Calculated properties

1. Hf₂TiSiO₈ [I-4m2, No. 119]: HSE06 (remark: doubtful: it includes the strain energy of another functional's geometry) mixing enthalpy with respect to I41/amd HfSiO₄ and I41/amd HfTiO₄ 9.964 meV atom⁻¹